compound, space group, case, theory, remark, result
Pd3Cu(0001) surface, "P63/mmc, #194", t_film = 11.1 Å, DFT-LDA, -, average DOS within approximately ±0.2 eV of the Fermi level 1.299 states/eV per atom
TaW2MoN4(11-20) surface, "P-6m2, #187", t_film = 7.1 Å, r²SCAN+SOC, -, average DOS within approximately ±0.2 eV of the Fermi level 0.505 states/eV per atom
MnCo2Al, -, "thin (110)-oriented layer, ≈10 Å thick, Al → Si substitution at the outermost Al sites", GGA-PBEsol, -, average DOS within approximately ±0.2 eV of the Fermi level 0.686 states/eV per atom; spin polarization near EF 26.30 %; max. atomic spin moment ms 3.320 μ_B
TiVSn(001) surface, "I4/mmm, #139", t_film = 14.3 Å, DFT-LDA, -, average DOS within approximately ±0.2 eV of the Fermi level 0.745 states/eV per atom
V7Cr(100) surface, "I4/mmm, #139", t_film = 8.3 Å, r²SCAN, -, average DOS within approximately ±0.2 eV of the Fermi level 1.404 states/eV per atom
IrPtSi(110) surface, "F-43m, #216", t_film = 6.0 Å, r²SCAN+D3(BJ)-ATM, doubtful, average DOS within approximately ±0.2 eV of the Fermi level 0.596 states/eV per atom
InBi2Te4, R-3m, -, DFT-LDA, -, average DOS within approximately ±0.2 eV of the Fermi level 0.484 states/eV per atom
Pt2SnBi(11-20) surface, "P-6m2, #187", t_film = 8.5 Å, r²SCAN, doubtful, average DOS within approximately ±0.2 eV of the Fermi level 0.501 states/eV per atom
VMn2As(110) surface, "Fm-3m, #225", t_film = 8.0 Å, GGA-PBEsol, doubtful, average DOS within approximately ±0.2 eV of the Fermi level 0.831 states/eV per atom; spin polarization near EF -50.12 %; max. atomic spin moment ms 1.357 μ_B
Pd3Te, -, "thin (110)-oriented layer, ≈14 Å thick, Pd → Zr substitution at the outermost Pd sites", GGA-PBEsol, "doubtful: the cells may differ in a second way, such as a distortion that only some of them made, so their differences needn't come from the stated change", average DOS within approximately ±0.2 eV of the Fermi level 0.512 states/eV per atom
Pd2Te3(11-20) surface, "R-3m, #166", t_film = 8.2 Å, r²SCAN, -, average DOS within approximately ±0.2 eV of the Fermi level 0.470 states/eV per atom
MnTa2S6, "C2/m, #12", -, SOGGA, -, average DOS within approximately ±0.2 eV of the Fermi level 0.295 states/eV per atom; spin polarization near EF -64.63 %; max. atomic spin moment ms 1.563 μ_B
TaMoSe4, "Pmma, #51", "two-dimensional (2D) nanosheet, 2-layer-thick film", r²SCAN+D3(BJ), -, average DOS within approximately ±0.2 eV of the Fermi level 0.530 states/eV per atom
Sc5SbSe5(100) surface, "C2/m, #12", t_film = 5.8 Å, DFT-LDA, -, average DOS within approximately ±0.2 eV of the Fermi level 0.434 states/eV per atom
scandium(I) chloride, "R-3m, #166", "two-dimensional (2D) nanosheet, 2-layer-thick film", rev-vdW-DF2, -, average DOS within approximately ±0.2 eV of the Fermi level 1.810 states/eV per atom
AgCu2Al(001) surface, "Pmmn, #59", t_film = 14.0 Å, HISS, -, average DOS within approximately ±0.2 eV of the Fermi level 0.214 states/eV per atom
LaGa3, "C2/m, #12", -, DFT-LDA, -, average DOS within approximately ±0.2 eV of the Fermi level 0.226 states/eV per atom
Hf8Sn, "I4/mmm, #139", -, GGA-PBEsol, -, average DOS within approximately ±0.2 eV of the Fermi level 1.007 states/eV per atom
Zr2S3(11-20) surface, "R-3, #148", t_film = 12.3 Å, r²SCAN, -, average DOS within approximately ±0.2 eV of the Fermi level 0.364 states/eV per atom
ScVSb(100) surface, "Pnma, #62", t_film = 10.7 Å, r²SCAN, doubtful, average DOS within approximately ±0.2 eV of the Fermi level 0.724 states/eV per atom; spin polarization near EF 25.42 %; max. atomic spin moment ms 2.947 μ_B
Ir2ZnAl, -, "thin (110)-oriented layer, roughly 13 angstroms thick", HISS, doubtful, average DOS within approximately ±0.2 eV of the Fermi level 0.272 states/eV per atom
TaRu5Si4(110) surface, "P4/mmm, #123", t_film = 8.2 Å, r²SCAN, -, average DOS within approximately ±0.2 eV of the Fermi level 0.396 states/eV per atom
SrZrPt2, -, "thin (110)-oriented layer, ≈10-Å-thick layer with the outermost Sr substituted by Ba, indices in the ordered crystal's lattice basis", r²SCAN, -, average DOS within approximately ±0.2 eV of the Fermi level 0.541 states/eV per atom
γ-BeCu(110) surface, -, t_film = 20.7 Å, r²SCAN, -, average DOS within approximately ±0.2 eV of the Fermi level 0.247 states/eV per atom